Calculated properties

Within r²SCAN on HSE06 geometries, Li on Zn's site next to a vacancy of Zn in wurtzite ZnO (P63mc) (charge -2, spin 1/2, about C1 symmetry, nucleus: Zn with 4 O at 1.93 to 1.99 Å, 3.48 Å from the atom with the most spin) (remark: the isotropic part lacks core polarization) is found to have an isotropic hyperfine coupling constant of ⁶⁷Zn of -2.58 MHz and a Zn-67 anisotropic HFCC A_dip (A∥ = A_iso + 2A_dip) of 0.11 MHz.